Simulation summary

reaction of H2O with SiH2(SiH3)2 in water to give SiH(OH)(SiH3)2 and H2, 1 molar in pure water, molecules treated as undissociated, explicit solvent omitted
functional: LC-ωPBE-D3(BJ)/SMD//B3LYP-D4
remark: checked against only a few measurements
Gibbs free energy change for the reaction at 25 °C: -37.4 kJ mol⁻¹

polar Pca2₁ phase of Hf0.5Zr0.5O2 with 6.25 cat.% Ce, (001) film, ε_xx = ε_yy = 0%, single SQS cell (Hf15Zr15Ce2O64), lowest unconstrained switching pathway found, 32 f.u. switched
functional: r2SCAN
remark: not checked against measurements
energy barrier for polarization reversal: 39.8 meV per formula unit

cubic Ru (Fm-3m), (111) coherent twin boundary, 3% out-of-plane tensile strain, with work against the resulting constant stress counted in the energy
functional: LDA on r²SCAN geometries
remark: not checked against measurements
fault energy per unit area: -172 mJ/m²

aqueous cleavage of the In-O bond of In(OH)2(H2O)-OZn(OH)(H2O)2 (a cluster model of an oxide of In, Ga, Zn or Sn, such as IGZO or ITO) by H3PO4, 1 M etchant, 3 more waters treated explicitly, bond from the metal to the incoming group forms first
functional: ωB97M-V/C-PCM//B3LYP-D4
remark: this method missed its lab check; includes the metal's uptake of water; the metal may hold too few waters; forms with a further bridge, which can be much lower, were left out
free energy of the pre-reaction complex with respect to the isolated reactants at 25 °C: -26.9 kJ mol⁻¹
first transition-state free energy referenced to the reactants at infinite separation (indium–oxygen bond formation, 25 °C): -19.0 kJ mol⁻¹
G_rel of the 1st intermediate (intact bond, new metal-bound group other than H2O, T = 25 °C, referenced to separated reactants): -72.2 kJ mol⁻¹
ΔG of the second intermediate vs. separated reactants (bond intact, new ligand other than H2O on the metal, 25 °C): -42.6 kJ mol⁻¹
ΔG(TS3, In–O cleavage) vs. separated reactants at 25 °C: -33.1 kJ mol⁻¹
ΔG(separated reactants → product complex) at 25 °C: -45.5 kJ mol⁻¹

silicon on hafnium's site in a stack of monoclinic HfO2(010) sandwiched between TiN(001) electrodes, within the monoclinic HfO2 layer, d = 3.1 Å from the electrode's outermost plane, interface 1, 7 O neighbours, 9.4×10¹³ cm^-2
functional: PBEsol
remark: one site in one model; includes another atom's leaving its site
number of electrons the electrode gains from the defect, from Bader analysis: 0.06
Bader effective charge of the Si atom (negative = electrons gained): 3.23 e

clean silicon (001) surface with a 2×1 reconstruction, reaction PH3(g) → PH2* + H* (dissociative adsorption) at the two atoms of one dimer (bare Ge and bare Ge), 2.36 nm² surface cell
functional: r²SCAN+rVV10
remark: not checked against measurements; the adsorbed state is at another site
E_ads of the unreacted molecule (negative = bound): -1.29 eV

the gas-phase dissociative electron attachment e⁻ + Nb(SH)3 → Nb(SH)2 + SH⁻
functional: PBE0-D3(BJ)//ωB97X-D3(BJ)
remark: not checked against measurements; the neutral has a lower form
thermochemical reaction threshold ΔE(0 K): 1.35 eV

phosphosilicate glass (PSG) with P:Si = 1:8 (Si32P4O74 model), reaction Si-O + H2 → Si-H + H-O of one molecule with one Si-O bond, attack at the Si of one SiO4 unit, 1.62 Å bond taken as typical, leaving O shared by 2 Si with a bridging angle of 137°
functional: PBE0-D3(BJ) on r²SCAN+rVV10 geometries
remark: barely checked against measurements; the glass is a bond-switching model; probably about 0.2 eV too low, to judge by coupled cluster on molecules
transition-state energy relative to the gas-phase molecule and pristine glass: 2.65 eV
activation barrier ΔE‡ referenced to the molecule's most stable precursor state at the bond: 2.62 eV